Computed values

Crystal & Space group & Theory & Result \\
\hline
Ca2MgWN4 & Pmn21, no. 31 & r²SCAN shifted to the HSE06 gap & absorption threshold for vertical transitions at α = 1 μm⁻¹ 4.00 eV; theoretical absorption onset relative to the band gap 0.31 eV; absorption threshold for vertical transitions at α = 10 μm⁻¹ 4.49 eV; direct absorption coefficient at 589 nm 0.00 per μm; ideal solar conversion efficiency of a 0.5 micron thick PV cell without phonon-assisted absorption 0.0 % \\
La2IrAu3Al4 & P-4m2 & DFT (r2SCAN) & theoretical band gap including spin-orbit coupling 0.00 eV \\
PbVI4 & C2/m, no. 12 & r²SCAN+U+rVV10 & E_f -0.72 eV atom⁻¹ \\
Ga2Al2GeO8 & C2/m & r²SCAN shifted to the HSE06 gap & 589 nm refractive index along an indicatrix axis inclined at 23° to a 1.77; refractive index n for 589 nm light polarised at 12° to the c axis 1.79; nb(589 nm) 1.80 \\
GaCrSe3 & Pnma, no. 62 & DFT (r2SCAN) & mean Cr spin magnetic moment including the spin polarization it induces 3 Bohr magnetons \\
Zr4Al & I4/m, no. 87 & DFT (r2SCAN) & spectral width of the indefinite-permittivity range 0.00 eV; mean ε2 over 800–2500 nm (interband only, no Drude term) 48 \\
HfIrAuZn & I-4m2, no. 119 & DFT (r2SCAN) & average QTAIM charge of Hf 1.80 e; average QTAIM charge of Ir -1.19 e; average QTAIM charge of Au -0.89 e; average QTAIM charge of Zn 0.28 e \\
Ba2AuSb & Fm-3m & r²SCAN+rVV10 shifted to the HSE06 gap & refractive index in the long-wavelength limit 3.91; electronic contribution to the dielectric constant 15.3; real refractive index (589 nm) 3.15; absorption threshold for vertical transitions at α = 1 μm⁻¹ 1.34 eV; theoretical absorption onset relative to the band gap 0.38 eV; absorption threshold for vertical transitions at α = 10 μm⁻¹ 1.36 eV \\